First-principles data

We ran HSE06 on BeAg2GeSe4 [Ama2, #40] and found that its calculated band gap is 0.00 eV.